Task: estimate the PBE+D3(BJ) result for HfSn2S6 (C2/m) (at 4.5 GPa).
Answer: a-axis lattice constant 12.46 Å, lattice parameter b 3.583 Å, c-axis length 8.346 Å, density ρ 5.535 g cm⁻³, average distance from each atom to its closest neighbor 2.534 Å and smallest first-neighbour distance of sulfur 2.519 Å

Task: estimate the DFT-LDA result for Hg2Cd2SeSTe2 (Pmm2, No. 25) ((001) plane strained biaxially by +1%).
Answer: a-axis lattice constant 4.425 Å, lattice parameter b 17.73 Å, c-axis length 6.062 Å, density ρ 6.929 g cm⁻³, average distance from each atom to its closest neighbor 2.633 Å and smallest first-neighbour distance of mercury 2.591 Å